Hf2ZrNbN4 in P-6m2, (11-20) surface, 4.6 Å film / DFT (PBEsol) / workfunction 3.8 eV
Ti4Rh5Al in P4/mmm, #123 / AM05 (remark: doubtful: it includes the strain energy of another functional's geometry) / E_form -0.8 eV atom⁻¹
4H-silicon carbide in P6_3mc, #186, point defect Ni_Si (site 2 of 2), sublattice concentration 1/16 / B1WC (remark: doubtful) / total spin moment per cell 0.500 μ_B / maximum site-projected spin moment 0.427 μ_B
Ti2Ru3Ga in P4/mmm, neutral Ti vacancy, 24-atom cell / r2SCAN meta-GGA / electronic density of states near the Fermi level (within about 0.4 eV) 0.630 states/eV per atom
Sc4Ir2CuAgAl8 in Cm, #8 / SevenNet-l3i5 (machine-learned potential) / compression modulus 104 GPa
cadmium hexafluorozirconate (CdZrF6) in Fm-3m, #225, (001) slab, film thickness 12.7 Å / HSEsol / IP 11.1 eV
WRh3 in P6_3/mmc, #194, point defect Cr_W, sublattice concentration 1/6 / DFT-LDA / electronic density of states near the Fermi level (within about 0.4 eV) 0.811 states/eV per atom / degree of spin polarisation around E_F 14.21 % / total spin moment per cell 1.385 μ_B / maximum site-projected spin moment 1.888 μ_B
MoSi2-type Au2Al (100) surface, film thickness 6.7 Å / MVS / calculated electronic band gap 0.0 eV [lab value: bulk Au2Al (phase not stated): band gap 0 eV (metallic, no gap)]
WMoS2Se2 in P-6m2, #187, point defect Cr_W (next to 6 S), sublattice concentration 1/6 / r2SCAN meta-GGA (remark: doubtful: it includes the strain energy of another functional's geometry) / substitutional energy 1.0 eV
Ca3AuAl3Ge2 in P31m, neutral Al-on-Ca antisite, 27-atom cell, from the pure elements / DFT (PBEsol) / formation energy 2.0 eV
Sr2LaYO8 in Cm, #8 / r2SCAN meta-GGA / compression modulus 78 GPa
BaFeSi3 in I4mm, (100) surface, 6.4 Å film / HSE06 hybrid DFT (remark: doubtful: it includes the strain energy of another functional's geometry) / E_surf 0.1 J/m²